* Zr₅Si₂Te (110) [I4/mcm, #140], outermost layer a half-occupied layer of Zr, subsurface Si: r2SCAN E_vac − EF 3.68 eV
* CuZnGaSe3 [Cm], (010) surface, ending in CuZnGaSe3 over CuZnGaSe3: r2SCAN isotropic surface stress f (tensile positive) 0.5 N/m
* GaN (gallium nitride), O_{N} center, under the most favorable growth conditions for the defect: r²SCAN with HSE06 band edges (remark: further charges may be stable) formation energy (charge +1, Fermi level at VBM) -1.85 eV, formation energy (charge 0, Fermi level at VBM) 1.32 eV
* chalcopyrite zinc germanium nitride (101), outermost layer a half-occupied layer of N, subsurface Zn: r2SCAN shift of the outer N atoms toward the vacuum, relative to the slab midplane -0.08 angstrom
* wolframite-type magnesium molybdate, Oᵢ center: r²SCAN with HSE06 band edges unpaired-electron count n_unp at a net charge of +2 0.00, unpaired-electron count n_unp at a net charge of +1 1, unpaired-electron count n_unp at a net charge of 0 0.00, unpaired-electron count n_unp at a net charge of -2 0.00
* Sn₀.₇₆₂Mo₀.₂₃₈S₂ [P3̄m1, #164], random alloy: r²SCAN+rVV10 mean nearest-neighbour Sn–S distance 2.57 angstrom, mean nearest-neighbour Mo–S distance 2.47 angstrom
* Sc0.233Hf0.767Ru [Pm-3m], random alloy: r2SCAN V/N 16.7 Å3/atom
* K2PdS8O26 [P-1], (-111) surface, ending in half a plane of O over O, from the bulk band edges: HSE06 valence band maximum below the vacuum level 8.88 eV
* Si2N2O [Cmc21], B on Si's site next to N on O's site: HSE06 net magnetic moment of the defect with charge +1 1 Bohr magnetons, net magnetic moment of the defect with charge 0 2 Bohr magnetons, net magnetic moment of the defect with charge -1 1 Bohr magnetons, net magnetic moment of the defect with charge -2 0 Bohr magnetons
* Cu₂MnAl Heusler alloy (100), outermost layer a half-occupied layer of Cu, subsurface MnAl: r2SCAN isotropic surface stress f (tensile positive) 1.0 N/m
* Hf(SeO3)2 [P21/c], (001) surface, ending in Se (out of SeO) over O, O (out of SeO) and O, from the bulk band edges: r2SCAN E_vac − E_CBM 2.23 eV
* VO₃ (001) [C2/m, #12], outermost layer a half-occupied layer of O, subsurface a half-occupied layer of O and 2 O, from the bulk band edges: HSE06 valence band maximum below the vacuum level 8.65 eV
* 3C-silicon carbide [F4̄3m, #216], B_{Si}-B_{Si} pair: HSE06 (0/−1) defect level above the top of the valence band 1.04 eV, (0/−1) defect level below the bottom of the conduction band 1.18 eV, (−1/−2) defect level above the top of the valence band 1.20 eV, (−1/−2) defect level below the bottom of the conduction band 1.03 eV
* pyrochlore scandium disilicate [Fd3̄m, #227], Cl_{O} center, 48f position, fractional coordinates 0.43, 0.12, 0.12, synthesis conditions most favouring the defect: r²SCAN with HSE06 band edges (remark: further charges may be stable) formation energy for EF in the middle of the band gap 2.99 eV
* Ge₂ON₂ [Cmc2₁, #36]: r2SCAN NN Ge–O separation 1.76 angstrom, NN Ge–N separation 1.82 angstrom
* La₄Cu₆MnS₁₀ (11̄3) [P1̄, #2], outermost layer a half-occupied layer of S, subsurface a half-occupied layer of S and La, from the bulk band edges: r2SCAN valence band maximum below the vacuum level 5.11 eV